β-HfNCl was studied in r²SCAN+rVV10, where its ab-plane hole mass equals 1.5 m0 and its hole effective mass along [001] equals 0.82 m0.
Within r²SCAN, NaCaTlPb (F-43m) is found to have a dNN(Ca–Tl) of 3.33 Å, a dNN(Na–Pb) of 3.33 Å and a dNN(Na–Tl) of 3.33 Å.
Y₂Au₃Ga₅ (P-4m2) was studied in r²SCAN, where its electric field gradient (EFG) Vzz at yttrium nuclei equals 4.91 ×10²¹ V/m² and its asymmetry parameter of the electric field gradient at Y equals 0.13.
ZrIBr (P2₁/m) was studied in HSE06, where its calculated energy gap equals 0.6 eV.
Within r²SCAN+rVV10, TlTmCdCl₆ (P-31c) is found to have an electric field gradient (EFG) Vzz at thallium nuclei of -1.23 ×10²¹ V/m², an asymmetry parameter of the electric field gradient at Tl of 0.00, an electric field gradient (EFG) Vzz at cadmium nuclei of 0.014 ×10²¹ V/m², an asymmetry parameter of the electric field gradient at Cd of 0.00, an electric field gradient (EFG) Vzz at chlorine nuclei of -5.53 ×10²¹ V/m² and an asymmetry parameter of the electric field gradient at Cl of 0.58.
TaVSe₃ (C2/m) was studied in r²SCAN, where its average spin moment per V atom including induced moments equals 1.04 μ_B.
Within r²SCAN+rVV10, NaC₆O₂Br₄ (P2₁/c) is found to have a shear modulus of elasticity of 11.1 GPa, a Young's modulus (Y) of 27.5 GPa, a negative ratio of transverse to axial strain of 0.24, a mass per unit volume of 3.26 g/cm3, a bulk modulus under hydrostatic loading of 16.1 GPa and a universal anisotropy index A^U of 1.3.
Within r²SCAN, La₃Ga₄Al₄ (Immm) is found to have an interband imaginary permittivity ε″ at 0.5 eV of 35, an interband imaginary permittivity ε″ at 0.75 eV of 36, an interband imaginary permittivity ε″ at 1 eV of 38, an interband imaginary permittivity ε″ at 1.25 eV of 34, an interband imaginary permittivity ε″ at 1.5 eV of 33 and an interband imaginary permittivity ε″ at 2 eV of 24.